crystal  symmetry  case  theory  remark  binding energy of the solute–vacancy pair (positive values mean binding) [eV]
CoSi2  Fm-3m  Ni migration by the vacancy mechanism, starting from Ni on Si's site and a vacancy of Si, whose lowest pair has Ni moved to Co's site  DFT (r2SCAN)  not checked against measurements; the host rearranges differently round the pair and the lone vacancy  0.46